crystal, system, functional, remark, ¹⁷O C_Q [MHz], η (EFG)
"InGaZnO4 (amorphous, low density, 5.24 g/cm³)", "O atom (bonded to 2 In, 1 Ga and 1 Zn; 3.59 Å from the defect) at interstitial H (charge -1; as a hydroxyl; nearest metals Ga at 2.6 Å, In at 2.7 Å, In at 2.7 Å, In at 2.9 Å and Zn at 3.0 Å)", r2SCAN meta-GGA, "such values missed their lab check; a learned potential made the glass; metals trap two of the electrons, and in HSE06 such forms are almost never as stable as charge +1; includes a lasting rearrangement of the glass", -2.15, 0.77